the elementary step AlH2I* + * → AlH2* + I* on NiAl(100) with Al termination was studied in RPBE//rev-vdW-DF2 (remark: this method puts whole depositions too far uphill), where its reaction energy (each species adsorbed separately) equals -0.43 eV.
Within ωB97M-V/SMD//B3LYP-D4, transition state 1 of the reaction in which water, aided by NH3, splits the Ge–Si bond of the SiGe cluster model GeH(SiH3)(OH)-SiH3 in aqueous solution (3 further explicit waters, etchant at 1 mol/L, associative path; at this point: Ge-O forms and H transfer) is found to have a Ge-Si Wiberg bond order (bond to the leaving group) of 0.97, an intrinsic atomic orbital charge on the central Ge of 0.47 e, an intrinsic atomic orbital charge on the leaving Si of 0.41 e and a Ge-O Wiberg bond order (forming bond) of 0.18.